DFT results

CrAu<sub>3</sub> in I4/mmm by PBEsol → cell parameter a 4.070 Å, unit-cell edge length c 15.85 Å
CoPdNi2 in P3m1 by PBEsol → cell parameter a 2.569 Å, unit-cell edge length c 8.166 Å, crystallographic density D<sub>x</sub> 10.06 g/cc, mean NN distance 2.460 Å, shortest interatomic contact 2.412 Å
Nb<sub>4</sub>AlGeC<sub>2</sub> in P-6m2, bismuth dopant on a germanium site (Bi<sub>Ge</sub>), 25% Bi substitution by r2SCAN → cell parameter a 3.188 Å, unit-cell edge length c 13.41 Å, average distance from the dopant site to its 6 nearest neighbors 2.840 Å, per-atom volume change ΔV/V<sub>0</sub> 2.080 %
BaHfSn2O7 in C2 by HSE06 → cell parameter a 7.595 Å, unit-cell parameter b 9.095 Å, unit-cell edge length c 5.201 Å, crystallographic density D<sub>x</sub> 6.224 g/cc, mean NN distance 2.005 Å, Hf–neighbour distance averaged over the 6 closest atoms 2.086 Å